{"compound": "TaWSSe3", "space_group": "P3m1", "system": "neutral V_Se center (site 1 of 3), vs. pure elements, 24 atoms/cell", "method": "PET-OMat-S (machine-learned potential)", "remark": "doubtful: it includes the strain energy of another functional's geometry", "defect formation enthalpy ΔHf [eV]": 2.34}
{"compound": "HfZrTaSe6", "system": "I_Se center (next to 2 Ta and 1 Zr) in a sheet, 1 out of 18", "method": "PW91", "average DOS within approximately ±0.4 eV of the Fermi level [states/eV per atom]": 0.296}
{"compound": "La10Sn6ICl", "space_group": "P-31m", "method": "DFT-PBEsol", "average DOS within approximately ±0.4 eV of the Fermi level [states/eV per atom]": 0.858, "La5Sn3I–La5Sn3Cl mixing energy (P63/mcm endmembers as reference) [meV atom⁻¹]": 4.016}
{"compound": "CdI2-type GeI2", "space_group": "P-3m1", "system": "sheet, 2 layers", "method": "DFT (LDA)", "cleaving energy [J/m2]": 0.15}
{"compound": "Li2O(1 1 1) surface", "space_group": "Fm-3m", "system": "10.7 Å slab", "method": "DFT-PBEsol", "calculated E_gap [eV]": 2.99, "observed": "bulk Li2O (Fm-3m): band gap = 8.0 eV (single crystal)"}
{"compound": "InAlPAs", "space_group": "Pmm2", "method": "DFT-r2SCAN", "G_VRH [GPa]": 38.91, "polycrystalline Young's modulus (Hill) [GPa]": 99.07, "isotropic Poisson ratio (VRH)": 0.273, "longitudinal sound velocity vl (polycrystalline) [km/s]": 5.412, "shear sound speed (polycrystalline) [km/s]": 3.023, "Debye temperature from elastic constants [K]": 346.6}
{"compound": "GeSi7", "space_group": "Pm", "system": "Sn substituting for Ge, 1 in 4", "method": "DFT (LDA)", "ΔE_sub [eV]": 0.47}
{"compound": "SnSiGe2", "space_group": "Cm", "method": "RPBE", "mean atomic volume [Å³ per atom]": 26.9}
{"compound": "AlOCl", "space_group": "Pmmn", "system": "P substituting for O, 1 in 8", "method": "r2SCAN+D3(BJ)", "remark": "doubtful", "ΔE_sub [eV]": 9.42}
{"compound": "In2SeS", "space_group": "P6_3mc", "system": "2D sheet, 1-layer", "method": "PBE+D3", "calculated minimum direct energy gap [eV]": 1.773}
{"compound": "PdBiSb(0 0 1) surface", "space_group": "P-1", "system": "6.3 Å slab", "method": "WC", "average DOS within approximately ±0.2 eV of the Fermi level [states/eV per atom]": 0.507}
{"compound": "Mg2PtSi", "system": "(10-10)-cut slab, ca. 7 Å thick, in the ordered crystal's own setting", "method": "DFT-PBEsol", "average DOS within approximately ±0.2 eV of the Fermi level [states/eV per atom]": 0.456}
{"compound": "CrRu2Si", "space_group": "Fm-3m", "method": "DFT-PBEsol", "remark": "not the ground state", "average DOS within approximately ±0.2 eV of the Fermi level [states/eV per atom]": 0.433, "Fermi velocity averaged over the Fermi surface [10⁵ m/s]": 1.339, "spin polarization near the Fermi level [%]": 96.94, "maximum local spin moment [μB]": 2.019}
{"compound": "RuB2(1 0 0) surface", "space_group": "Pmmn", "system": "5.7 Å slab", "method": "DFT-r2SCAN", "γ_surf [J/m2]": 2.65}
{"compound": "HfTiSiGeO8", "space_group": "I-4m2", "method": "DFT-PBE", "E_f [eV atom⁻¹]": -2.68}
{"compound": "FeCo4Ni3", "space_group": "P-4m2", "system": "neutral Fe_Ni center (next to 4 Co, 4 Fe and 4 Ni), vs. pure elements, 32 atoms/cell", "method": "DFT-PBEsol", "defect formation enthalpy ΔHf [eV]": 0.22}
{"compound": "Ga2AlAs2Sb(0 1 0) surface", "space_group": "Cm", "system": "4.2 Å slab", "method": "HSE06@PBE", "calculated E_gap [eV]": 2.16}
{"compound": "Mn3Ir", "space_group": "P63/mmc", "system": "(0001) surface, 4.0 Å film", "method": "DFT (LDA)", "remark": "doubtful", "average DOS within approximately ±0.2 eV of the Fermi level [states/eV per atom]": 1.132}
{"compound": "beta-NaFeO2-type MgSiN2(0 1 0) surface", "system": "9.7 Å slab", "method": "HSE06@PBE", "calculated E_gap [eV]": 4.25, "observed": "bulk MgSiN2 (Pna21): band gap = 5.6 eV (X-ray emission and absorption)"}
{"compound": "BaMn2Sb2", "space_group": "I4/mmm", "method": "DFT-r2SCAN", "remark": "not the ground state", "net spin moment [Bohr magnetons per atom]": 1.64}
{"compound": "W3Mo", "space_group": "Cmmm", "method": "PET-MAD-S 1.6 (machine-learned potential)", "E_f [eV atom⁻¹]": 0.00}
{"compound": "TiPtSi2", "space_group": "P21/m", "system": "(010) surface, 5.6 Å film", "method": "WC", "average DOS within approximately ±0.2 eV of the Fermi level [states/eV per atom]": 0.714}
{"compound": "ZrTi3O8", "space_group": "C222", "system": "neutral V_Ti center (site 2 of 2), vs. pure elements, 36 atoms/cell", "method": "DFT-PBE", "remark": "doubtful: the run may have ended in a false, metastable or unconverged electronic or spin state", "defect formation enthalpy ΔHf [eV]": 15.17}
{"compound": "BaSi2(11-20) surface", "space_group": "P6/mmm", "system": "16.4 Å slab", "method": "DFT-PBE", "remark": "doubtful: it includes the strain energy of another functional's geometry", "γ_surf [J/m2]": 0.28}
{"compound": "MoWS4", "system": "2D sheet", "method": "DFT-PBE", "electron affinity (EA) [eV]": 4.01}
{"compound": "Li2ZrMoO6", "space_group": "R3", "system": "Mg substituting for Li (3-fold site), 1 in 8", "method": "DFT-PBE", "unit cell dimension a [Å]": 5.222, "lattice parameter c [Å]": 14.09, "⟨dNN⟩ (dopant site, 3-fold coordination) [Å]": 2.023, "per-atom volume change ΔV/V0 [%]": 0.421}
{"compound": "MnFePtNi9", "space_group": "P4mm", "method": "DFT-r2SCAN", "calculated E_gap [eV]": 0.00}
{"compound": "InGa2Al3N6(0 1 0) surface", "space_group": "Cm", "system": "4.8 Å slab", "method": "DFT-PBEsol", "ionization potential [eV]": 5.71}
{"compound": "VSnS3Se", "space_group": "P2_1/m", "system": "2D sheet, number of layers: 2", "method": "DFT-r2SCAN", "E_vac − EF [eV]": 5.90}
{"compound": "Ga2AlBi3", "space_group": "P3m1", "method": "DFT-PBE", "remark": "doubtful", "average DOS within approximately ±0.4 eV of the Fermi level [states/eV per atom]": 0.101}
{"compound": "SiO2", "space_group": "I-4", "system": "neutral V_Si center, O-rich environment, 36 atoms per supercell", "method": "SevenNet-l3i5 (machine-learned potential)", "remark": "doubtful", "defect formation enthalpy ΔHf [eV]": 5.64}
{"compound": "CoCu", "space_group": "R-3m", "system": "(11-20) surface, 7.5 Å film", "method": "DFT-PBEsol", "average DOS within approximately ±0.2 eV of the Fermi level [states/eV per atom]": 1.095, "spin polarization near the Fermi level [%]": -65.00, "maximum local spin moment [μB]": 1.851}